First-principles data

Compound  Symmetry  Theory  Width of the hyperbolic region [eV]  Interband ε2 averaged over 800–2500 nm
LaNiIr₂Al₄  #166  r²SCAN  0.00  39
SrPdSn4  Cmcm  r²SCAN  0.00  52
Mg₆Ag₂Zn  #71  r²SCAN  0.00  74
Ca₂YNi₄Ga₂  #12  r²SCAN  0.00  31